First-principles data

CaSn2S3 (P-3m1); r2SCAN+SOC; calculated minimum direct energy gap 0.630 eV
Co3CuAg4 (P4/mmm); PBEsol; E_f 0.39 eV per atom
Co6NbTi5 (Immm); SevenNet-l3i5 (machine-learned potential) (remark: doubtful: it relaxed to a cell whose proportions differ from the given one's by over 8%); compression modulus 171 GPa
Li2O (Pnma), +1.5% (100) biaxial strain; rigid-ion Morse (force field); energy difference ΔE with respect to the unstrained lattice 2.207 meV per atom; half-trace of the in-plane stress tensor (compression negative) 2.899 GPa
BaMgPb (P4/nmm); WC; calculated band-gap energy 0.00 eV
AlMg2O6V (R3); evGW0@r2SCAN; calculated band-gap energy 4.65 eV
Br2FLa (P63/mmc); SevenNet-l3i5+D3(BJ) (machine-learned potential); volume per atom 26.3 Å³ per atom
NbZrSTe3 (P3m1); PBEsol; electronic density of states near the Fermi level (within about 0.2 eV) 0.742 states/eV per atom
Cs2AuH5 (I4mm); HSE03; calculated minimum direct energy gap 2.135 eV; hole effective mass (harmonic mean over directions) 1.475 m_0
Cs2GeSnSrTe4 (Cm); mBEEF; calculated minimum direct energy gap 1.109 eV
FeMoP2Sr (I-4m2); r2SCAN; polycrystalline transverse sound velocity 2.643 km s⁻¹; Debye temperature Θ_D from the average sound velocity 331.6 K
ordered HfS0.5Se1.5, sheet; r2SCAN; calculated band-gap energy 1.05 eV
MgGeSbAs (C2), C2 order with 67% unlike pairs; r2SCAN; relative energy E_rel (reference: I212121 ordering) 0.001 meV per atom
CRuZr6 (P-1); PBEsol; volume per atom 19.1 Å³ per atom
C18H8Se4 (P21/c); LDA; average electron effective mass 3.01 m_0
Cu2MoO4 (Fd-3m); SevenNet-l3i5 (machine-learned potential) (remark: without LO-TO splitting); ω_max(Γ) 756 cm^-1
Ni4SnSb (P4mm), +1.5% shear strain between [001] and [110]; HSE06; electronic density of states near the Fermi level (within about 0.2 eV) 0.462 states/eV per atom; energy difference ΔE with respect to the unstrained lattice -0.377 meV per atom; shear stress τ -0.534 GPa
Ni2Cu (P-3m1); PBEsol+DMFT; largest long-lived d-shell local moment in the paramagnetic state 0.288 Bohr magnetons; largest instantaneous d-electron local moment 1.019 Bohr magnetons; QP mass enhancement 2.164
I5In4Na (R-3m), +3.6% (0001) biaxial strain, out-of-plane dimension fixed; r2SCAN+rVV10; energy difference ΔE with respect to the unstrained lattice 10.45 meV per atom; half-trace of the in-plane stress tensor (compression negative) 1.097 GPa
FNa2S2V (C2/m), 8 GPa; HSE06 (remark: doubtful: it relaxed to a cell whose proportions differ from the given one's by over 8%); calculated band-gap energy 1.49 eV
TaV2Ge2 (P4/mbm), +2% uniaxial strain along [100]; LAK; volume per atom 15.3 Å³ per atom
Fe3MnTe4 (P-42m); r2SCAN; largest atomic spin magnetic moment 4.113 Bohr magnetons
Al3AsTe4Zn (P1); vdW-DF-cx; calculated band-gap energy 1.77 eV
Hf4N3 (C2/m); r2SCAN; crystallographic density D_x 13.58 g cm⁻³; mean distance to the closest neighbouring atom 2.220 angstrom; a 10.66 angstrom; b 3.203 angstrom; cell length c 5.517 angstrom; angle between the a and c axes of the conventional cell 100.9 deg